DFT results

When NbNi9Ga2 [P4/mmm, no. 123] (-1% (001) biaxial strain) is calculated with PET-OMat-S (machine-learned potential), the energy relative to the unstrained cell is 1.918 meV/atom and the mean in-plane stress, positive in tension is -2.663 GPa.
We ran PBEsol on Mo3InSe3 [P6_3/m, no. 176] (-2% (0001) biaxial strain) and found that its energy relative to the unstrained cell is 3.645 meV/atom and its mean in-plane stress, positive in tension is -1.216 GPa.